[MS-B86bl] Sr4Au2O (P21/m, no. 11), at the lattice parameters of Ba4Au2O: electronic DOS in a window of about ±0.4 eV centered on the Fermi energy = 0.515 states/eV per atom
[HSE06] Ta3Co2Cu (P4/mmm): heat of formation = 0.22 eV atom⁻¹
[PBEsol] β-TeO3, under uniaxial strain of -2.4% in the [0001] direction: hole effective mass (harmonic mean over directions) = 2.399 m₀, strain-induced change in total energy = 3.888 meV/atom, uniaxial normal stress (compression negative) = -4.324 GPa
[SCAN+rVV10] Sr2CaIrS6 (P21/c): electronic DOS in a window of about ±0.4 eV centered on the Fermi energy = 0.620 states/eV per atom
[r²SCAN] ZrW3Si2 (Fmm2), on the lattice of ZrTa3Si2: mean nearest-neighbour (NN) spacing = 2.631 Å, average nearest-neighbor distance at the 15-coordinate W site = 3.062 Å
[CHGNet 0.3.0 (machine-learned potential)] MnIrCoSn (F-43m), +2% uniaxial strain along [110]: strain-induced change in total energy = -0.055 meV/atom, uniaxial normal stress (compression negative) = 0.269 GPa
[optPBE-vdW] MgAgZn2Se4 (P1): electronic DOS in a window of about ±0.4 eV centered on the Fermi energy = 0.430 states/eV per atom
[MS2] CuCN2 (P63/mmc, no. 194): theoretical band gap = 0.00 eV